We ran LAK on r²SCAN geometries on Zn2SnO4 (P4122) with 25% of the Sn sites occupied by Mo (3.1×10²¹ cm⁻³) (periodically repeated neutral dopants, lattice constants fixed at the undoped r2SCAN values, no SOC) (remark: not checked against measurements) and found that its band center of the minority-spin Mo d impurity band in the conduction band relative to E_VBM is 4.21 eV, its bottom of the minority-spin Mo d level in the conduction band above the valence band edge is 3.57 eV, its maximum energy of the minority-spin Mo d level within the conduction band above the VBM is 4.92 eV, its occupancy of the minority-spin Mo d resonance in the conduction band is 0.0 % and its percentage of the minority-spin Mo d level in the conduction band residing on the Mo atom is 75 %.
When MgZnO2 (Pmc2₁) with 12.5% Mo substitution for Zn (2.6×10²¹ cm⁻³) (ordered alloy, neutral dopants (periodic supercell), pristine r2SCAN lattice, site symmetry Cs, spin-orbit coupling excluded) is calculated with LAK on r²SCAN geometries (remark: not checked against measurements; the host is distorted throughout the cell; another form is close in energy, and other methods may prefer it; the valence band edge is ill-defined), the band center of the minority-spin Mo d impurity band in the conduction band relative to E_VBM is 5.20 eV, the bottom of the minority-spin Mo d level in the conduction band above the valence band edge is 4.07 eV, the maximum energy of the minority-spin Mo d level within the conduction band above the VBM is 8.06 eV, the occupancy of the minority-spin Mo d resonance in the conduction band is 0.0 % and the percentage of the minority-spin Mo d level in the conduction band residing on the Mo atom is 58 %.